{"compound": "Ag3 Mg1 Sc4", "space_group": "Pmmm", "method": "r2SCAN meta-GGA", "scandium 3d occupation number per atom": 1.9, "occupied Sc 3d band center relative to the Fermi level [eV]": -1.45, "silver 4d occupation number per atom": 9.7, "occupied Ag 4d band center relative to the Fermi level [eV]": -5.27}
{"compound": "Bi1 Ga1 Sn2", "space_group": "R3m", "method": "r2SCAN+rVV10", "gallium 4s occupation number per atom": 1.3, "occupied Ga 4s band center relative to the Fermi level [eV]": -6.18, "gallium 4p occupation number per atom": 2.1, "occupied Ga 4p band center relative to the Fermi level [eV]": -3.99, "tin 5s occupation number per atom": 1.5, "occupied Sn 5s band center relative to the Fermi level [eV]": -6.81}
{"compound": "MnGa2AsO8", "space_group": "Cmmm", "method": "r2SCAN+U", "arsenic 4s occupation number per atom": 0.7, "occupied As 4s band center relative to the Fermi level [eV]": -9.48, "arsenic 4p occupation number per atom": 1.1, "occupied As 4p band center relative to the Fermi level [eV]": -5.55, "oxygen 2p occupation number per atom": 4.9, "occupied O 2p band center relative to the Fermi level [eV]": -2.66}
{"compound": "TlSn2Br6", "space_group": "C2/m", "method": "r2SCAN+rVV10", "bromine 4p occupation number per atom": 5.3, "occupied Br 4p band center relative to the Fermi level [eV]": -2.68}